r2SCAN+rVV10 predicts that F2 O1 Ti1 [Imma, No. 74] has a ΔH_f of -3.48 eV/atom.